crystal & symmetry & theory & remark & bulk-to-shear modulus ratio & speed of sound (longitudinal) [km/s] & transverse elastic wave velocity vt [km/s] & mean sound speed [km/s] & θD [K] & κ_min [W/(m·K)] \\
\hline
Sr2Pt4Si2As & I-4m2 & DFT-r2SCAN & metallic, and in good metals electrons carry most of the heat & 2.62 & 4.12 & 2.07 & 2.33 & 256 & 0.63 \\